Simulation summary

We ran r²SCAN on Zr<sub>3</sub>Ag<sub>5</sub> (P4/mmm) and found that its nearest neighbours (Ag–Ag) is 2.83 Å, its nearest neighbours (Zr–Ag) is 2.97 Å and its nearest neighbours (Zr–Zr) is 3.12 Å.
We ran r²SCAN on Mg<sub>3</sub>Pd (P6<sub>3</sub>cm) and found that its interband ε2 (3 eV) is 5.9 and its interband ε2 (5 eV) is 2.3.
We ran r²SCAN on C36 TaCo2 (P63/mmc) and found that its nearest neighbours (Co–Co) is 2.35 Å and its nearest neighbours (Ta–Co) is 2.78 Å.
We ran r²SCAN on BaMg<sub>2</sub> (P6<sub>3</sub>/mmc) and found that its elastic constant (C11) is 40.8 GPa, its elastic constant (C12) is 15.9 GPa, its elastic constant (C13) is 9.9 GPa, its elastic constant (C33) is 50.1 GPa and its elastic constant (C44) is 12.0 GPa.